DFT results

1. α-Al2O3 in R-3c, C on Al's site next to Zn on Al's site, charge +3, spin 3/2, about C3 symmetry, nucleus: Al with 6 O at 1.81 to 1.98 Å, 1.94 Å from the atom with the most spin, mean of 3 alike: PBEsol on HSE06 geometries (remark: a state with opposed spins is lower; the ground state is unsure; the isotropic part lacks core polarization) ²⁷Al isotropic hyperfine coupling constant -5.14 MHz, b(²⁷Al) = (A∥ − A_iso)/2 0.39 MHz
2. wurtzite AlN in P63mc, Cr on Al's site, charge 0, spin 3/2, about Cs symmetry, nucleus: Al with 4 N at 1.88 to 1.90 Å, 3.13 Å from the atom with the most spin, mean of 2 alike: PBEsol on HSE06 geometries (remark: the isotropic part lacks core polarization) ²⁷Al isotropic hyperfine coupling constant 11.2 MHz, b(²⁷Al) = (A∥ − A_iso)/2 0.77 MHz